Calculations on melt-quenched amorphous lanthanum zirconium hafnium oxide (La$_{0.8}$Zr$_{0.13}$Hf$_{0.07}$O$_{1.6}$) with r2SCAN+rVV10 (remark: a learned potential made the glass) yield a volumetric mass density of 6.373 g/cm3, a tensile modulus of 86.6 GPa, an average cation coordination number of 6.46, a mean bond length of 2.400 Å and a formation energy per atom of -3.69 eV per atom.
With r2SCAN+rVV10, we obtain for melt-quenched amorphous tin indium zinc silicon oxide (In/(Sn+In+Zn+Si) = 0.26, Zn/(Sn+In+Zn+Si) = 0.22, Si/(Sn+In+Zn+Si) = 0.14) (remark: a learned potential made the glass) a volumetric mass density of 5.930 g/cm3, a tensile modulus of 111 GPa, an average cation coordination number of 5.25, a mean bond length of 2.030 Å and a formation energy per atom of -1.92 eV per atom.
With r2SCAN+rVV10, we obtain for amorphous Al40Mg38Hf22 oxide (remark: a learned potential made the glass) a volumetric mass density of 4.897 g/cm3, a tensile modulus of 142 GPa, an average cation coordination number of 4.99, a mean bond length of 1.966 Å and a formation energy per atom of -3.25 eV per atom.
Calculations on a-W-P-Cu-Si (19 at.% P, 15 at.% Cu and 10 at.% Si, balance W) with DFT-r2SCAN (remark: a learned potential made the glass) yield a volumetric mass density of 13.56 g/cm3, a mean number of nearest neighbours of 11.4, a mean bond length of 2.731 Å and a formation energy per atom of 0.127 eV per atom.
Calculations on melt-quenched amorphous Se-In-As-Sn (17 at.% In, 14 at.% As and 9 at.% Sn, balance Se) with r2SCAN+rVV10 (remark: a learned potential made the glass) yield a volumetric mass density of 5.111 g/cm3, a tensile modulus of 25.2 GPa, a mean number of nearest neighbours of 3.20, a mean bond length of 2.636 Å and a formation energy per atom of -0.337 eV per atom.
With r2SCAN+rVV10, we obtain for melt-quenched amorphous Sb-Se-Ge (33 at.% Se and 20 at.% Ge, balance Sb) (remark: a learned potential made the glass) a volumetric mass density of 5.453 g/cm3, a tensile modulus of 27.8 GPa, a mean number of nearest neighbours of 2.96, a mean bond length of 2.677 Å and a formation energy per atom of -0.0217 eV per atom.
Calculations on melt-quenched amorphous SiScON (28.7 at.% Si, 6.7 at.% Sc, 58.8 at.% O and 5.8 at.% N) with a learned potential yield a volumetric mass density of 2.511 g/cm3, a number of atoms per unit volume of 70.97 atoms/nm³ and an average cation coordination number of 4.233.
With a learned potential, we obtain for amorphous Ge25Te41.2Se33.8 a volumetric mass density of 4.751 g/cm3, a number of atoms per unit volume of 29.36 atoms/nm³ and a mean number of nearest neighbours per atom of 2.547.
Calculations on amorphous Si58La28Zr14 oxynitride with 7% N with r2SCAN+rVV10 (remark: a learned potential made the glass) yield a volumetric mass density of 4.150 g/cm3, a tensile modulus of 83.5 GPa, an average cation coordination number of 5.20, a mean bond length of 2.062 Å and a formation energy per atom of -3.16 eV per atom.
Calculations on amorphous Ge45Sb22Se33 with r2SCAN+rVV10 (remark: a learned potential made the glass) yield a volumetric mass density of 5.203 g/cm3, a tensile modulus of 36.7 GPa, a mean number of nearest neighbours of 3.21, a mean bond length of 2.564 Å and a formation energy per atom of -0.0175 eV per atom.
With r2SCAN+rVV10, we obtain for amorphous Zr88Ti12 oxide (remark: a learned potential made the glass) a volumetric mass density of 5.298 g/cm3, a tensile modulus of 141 GPa, an average cation coordination number of 6.43, a mean bond length of 2.114 Å and a formation energy per atom of -3.62 eV per atom.
Calculations on melt-quenched amorphous indium tin germanium oxide (Sn/(In+Sn+Ge) = 0.35, Ge/(In+Sn+Ge) = 0.3) with r2SCAN+rVV10 (remark: a learned potential made the glass) yield a volumetric mass density of 6.045 g/cm3, a tensile modulus of 100 GPa, an average cation coordination number of 5.42, a mean bond length of 2.033 Å and a formation energy per atom of -1.75 eV per atom.
Calculations on melt-quenched amorphous zinc tin magnesium oxide (Sn/(Zn+Sn+Mg) = 0.24, Mg/(Zn+Sn+Mg) = 0.18) with r2SCAN+rVV10 (remark: a learned potential made the glass) yield a volumetric mass density of 5.537 g/cm3, a tensile modulus of 106 GPa, an average cation coordination number of 4.73, a mean bond length of 2.021 Å and a formation energy per atom of -1.82 eV per atom.
With DFT-r2SCAN, we obtain for a-W-Y-P-Al (20 at.% Y, 17 at.% P and 12 at.% Al, balance W) (remark: a learned potential made the glass) a volumetric mass density of 10.66 g/cm3, a mean number of nearest neighbours of 11.6, a mean bond length of 2.948 Å and a formation energy per atom of -0.141 eV per atom.
With DFT-r2SCAN, we obtain for melt-quenched amorphous W-N (34 at.% N, balance W) (remark: a learned potential made the glass) a volumetric mass density of 15.76 g/cm3, a mean number of nearest neighbours of 9.42, a mean bond length of 2.628 Å and a formation energy per atom of 0.0705 eV per atom.
Calculations on melt-quenched amorphous hafnium barium oxide (Ba/(Hf+Ba) = 0.4) with r2SCAN+rVV10 (remark: a learned potential made the glass) yield a volumetric mass density of 7.326 g/cm3, a tensile modulus of 79.7 GPa, an average cation coordination number of 6.27, a mean bond length of 2.380 Å and a formation energy per atom of -3.55 eV per atom.